Simulation summary

When GaInLa2O6 [P2_1/c] is calculated with r2SCAN, the rms displacement at 298 K (La, a) is 0.073 Å, the rms displacement at 298 K (La, b) is 0.074 Å, the rms displacement at 298 K (La, c) is 0.073 Å, the rms displacement at 298 K (In, a) is 0.062 Å, the rms displacement at 298 K (In, b) is 0.062 Å and the rms displacement at 298 K (In, c) is 0.063 Å.
We ran r2SCAN+rVV10 on AgAsIn2S2 [I-4m2] and found that its rms displacement at 298 K (S, c) is 0.122 Å and its rms displacement at 298 K (S, perpendicular to c) is 0.133 Å.
We ran r2SCAN on CrLaOS2 [Pnma] and found that its rms displacement at 298 K (La, a) is 0.080 Å, its rms displacement at 298 K (La, b) is 0.068 Å, its rms displacement at 298 K (La, c) is 0.074 Å, its rms displacement at 298 K (Cr, a) is 0.064 Å, its rms displacement at 298 K (Cr, b) is 0.072 Å and its rms displacement at 298 K (Cr, c) is 0.073 Å.
We ran r2SCAN on K4Na2O6Te [P2_1/c] and found that its rms displacement at 298 K (K, a) is 0.113 Å, its rms displacement at 298 K (K, b) is 0.150 Å, its rms displacement at 298 K (K, c) is 0.112 Å, its rms displacement at 298 K (Na, a) is 0.148 Å, its rms displacement at 298 K (Na, b) is 0.134 Å and its rms displacement at 298 K (Na, c) is 0.158 Å.